DFT results

At the HSE06 on r2SCAN+rVV10 geometries level, an antipolar o-ZrO₂ (100) film (Pbca, freestanding, 6 cation layers thick) (indexed in a 10.1 × 5.3 × 5.1 Å basis, double-sided H₂O adsorption, 2 per side per 27 Å² cell) (remark: this method missed its lab check; sensitive to the arrangement of H; the k-mesh can miss a band edge) shows an ionisation energy from the bulk band edge (mean of both faces) of 8.12 eV. At the r2SCAN+rVV10 level, a free-standing (111) slab of polar orthorhombic (Pca21) HfO₂ with 5 cation layers (spontaneous polarization along c, positive termination takes up 1 NH₂⁻ and negative termination 1 H⁺, both per 45 Å²) (remark: not checked against measurements; sensitive to the arrangement of H; the k-mesh can miss a band edge) shows an ionisation energy EI on the P+ side of 6.10 eV, an ionisation energy at the polarisation's negative face of 5.95 eV, an electron affinity of the positive polar surface of 1.74 eV, an electron affinity (negative polarization face) of 1.59 eV and a theoretical electronic band gap (counting any surface states) of 4.36 eV. According to HSE06 on r2SCAN+rVV10 geometries, a free-standing (111) slab of polar orthorhombic (Pca21) Hf₀.₅Zr₀.₅O₂ with 3 cation layers (polar axis along c, alternating Hf and Zr planes, 1 OH⁻ adsorbed on the positive surface and 1 H⁺ on the negative surface per 45 Å² cell) (remark: not checked against measurements; sensitive to the arrangement of H; the k-mesh can miss a band edge) has an ionisation energy EI on the P+ side of 7.28 eV, an ionisation energy at the polarisation's negative face of 6.82 eV, an electron affinity of the positive polar surface of 1.94 eV, an electron affinity (negative polarization face) of 1.49 eV and a theoretical electronic band gap (counting any surface states) of 5.33 eV.